HSE06 gives a (10-10) slab of Hf₃Ir₃GaGe₂ (hafnium iridium gallium germanide) (space group P-62m) (film thickness 11.3 Å) a N(E) within ~0.2 eV of EF of 0.457 states/eV per atom.
r²SCAN gives a (001) film of CrPd4 (about 8 Å thick, with Mo for the outermost Cr) (remark: doubtful) a N(E) within ~0.2 eV of EF of 0.821 states/eV per atom, a spin polarization around the Fermi energy of -9.10 % and a maximum spin magnetic moment on a single atom of 3.540 μB.
MS0 gives the (100) surface of UOSe (space group P4/nmm) (7.6 Å film) (remark: doubtful) a N(E) within ~0.2 eV of EF of 0.736 states/eV per atom and a spin polarization around the Fermi energy of 100 %.
LDA predicts that a (110) slab of ZrRuCoGa intermetallic (space group F-43m) (film thickness 4.3 Å) has a N(E) within ~0.2 eV of EF of 0.977 states/eV per atom.
r²SCAN predicts that the (11-20) surface of La2Ag2SiSn (space group P3m1) (7.0 Å film) has a N(E) within ~0.2 eV of EF of 0.524 states/eV per atom.
HSE06 predicts that a (110) slab of Ir₃InAl₂ intermetallic (space group P4/mmm) (film thickness 6.3 Å) has a N(E) within ~0.2 eV of EF of 0.531 states/eV per atom.
HSE06 gives a (100) slab of MoIr₈ intermetallic (space group I4/mmm) (film thickness 4.1 Å) a N(E) within ~0.2 eV of EF of 0.756 states/eV per atom.
HSE06 predicts that a (10-10) slab of Sr₂Mg₆Zn₃ intermetallic (space group P-62m) (film thickness 7.4 Å) has a N(E) within ~0.2 eV of EF of 0.705 states/eV per atom.
AM05 predicts that a (001) surface slab of In₆GaBi₂ intermetallic (thickness: approx. 8 Å, indexing: ordered cell, substitution: Mg for outermost In) has a N(E) within ~0.2 eV of EF of 0.491 states/eV per atom.
TASK predicts that SrRuNiO₆ (strontium ruthenium nickel oxide) (space group P312) has a N(E) within ~0.2 eV of EF of 0.445 states/eV per atom, a spin polarization around the Fermi energy of 100 % and a maximum spin magnetic moment on a single atom of 1.390 μB.
N12 predicts that the (100) surface of Pd3InSn (space group C2/m) (19.4 Å film) has a N(E) within ~0.2 eV of EF of 0.345 states/eV per atom.
PBEsol gives the (100) surface of YZrBi (space group P4/nmm) (4.3 Å film) a N(E) within ~0.2 eV of EF of 1.506 states/eV per atom.
SCAN+rVV10 gives a (10-10) slab of Sc₃Pt₂ intermetallic (space group P-3m1) (film thickness 3.9 Å) a N(E) within ~0.2 eV of EF of 1.194 states/eV per atom.
PBEsol gives a (11-20) slab of Ti₂Ni₃Cu intermetallic (space group P-3m1) (film thickness 8.3 Å) a N(E) within ~0.2 eV of EF of 0.923 states/eV per atom.
SG4 predicts that a (110) slab of Nb₅Cu intermetallic (space group P4/mmm) (film thickness 9.3 Å) has a N(E) within ~0.2 eV of EF of 1.107 states/eV per atom.
HISS predicts that Ru2NiCu5 (space group P3m1) has a N(E) within ~0.2 eV of EF of 0.493 states/eV per atom.
vdW-DF-cx gives the (100) surface of BaCu2P2 (space group P4/nmm) (6.3 Å film) a N(E) within ~0.2 eV of EF of 0.557 states/eV per atom.
HSE03 gives a (110) surface slab of Ti₃WIr₂ intermetallic (~9 Å thick ({110} of the parent cubic lattice), outermost Ir replaced by Ni) a N(E) within ~0.2 eV of EF of 0.739 states/eV per atom.
r2SCAN+D3(BJ) gives the (010) surface of Ga (space group Cmcm) (16.0 Å film) a N(E) within ~0.2 eV of EF of 0.357 states/eV per atom.
PBEsol gives Y₄Ag₂InGa intermetallic (space group R-3m) a N(E) within ~0.2 eV of EF of 0.874 states/eV per atom, a G_VRH of 30.18 GPa, a VRH Young's modulus of 79.54 GPa, an elastic modulus C11 of 115.7 GPa, an elastic modulus C12 of 57.67 GPa and an elastic modulus C13 of 44.74 GPa.
PBEsol predicts that a (111) slab of CrCo₃ intermetallic (space group Pm-3m) (film thickness 8.0 Å) (remark: doubtful) has a N(E) within ~0.2 eV of EF of 1.276 states/eV per atom, a spin polarization around the Fermi energy of -65.07 % and a maximum spin magnetic moment on a single atom of 1.741 μB.
r²SCAN gives a (110) slab of Ir₂PdGa₃ intermetallic (space group P4/mmm) (film thickness 6.2 Å) a N(E) within ~0.2 eV of EF of 0.531 states/eV per atom.
HSE06 gives a (110) slab of Rh₅CuAl₄ intermetallic (space group P4/mmm) (film thickness 4.2 Å) a N(E) within ~0.2 eV of EF of 0.387 states/eV per atom.
r2SCAN+SOC predicts that the (110) surface of TiNb3 (space group Fm-3m) (9.2 Å film) has a N(E) within ~0.2 eV of EF of 1.516 states/eV per atom.